At the hybrid DFT (HSE06) level, a neutral O vacancy (site 2 of 3) in KCrC4H4O10 in C2/m (40-atom cell) shows an avg. 1NN radial relaxation around the defect (+ outward, − inward) of -0.604 Å and a maximum change in position of a host atom of 1.040 Å.
According to DFT (PBEsol), a neutral Ba vacancy (site 2 of 2) in BaO2 in Cmce (24-atom cell, O-rich) has an energy of formation of 0.86 eV.
According to DFT (LDA), a neutral vacancy on the sulfur sublattice (site 2 of 2) in SSnTe in No. 160 (24-site supercell) has a density of states N(E) averaged over approximately EF ± 0.4 eV of 0.313 states/eV per atom.
At the r²SCAN+D3(BJ)-ATM level, rhenium-site niobium in O3ReSr in No. 12 (1/6 substitution) shows a calculated width of the largest electronic gap close to EF of 0.821 eV and a calculated E_LUMO − E_HOMO of 0.821 eV.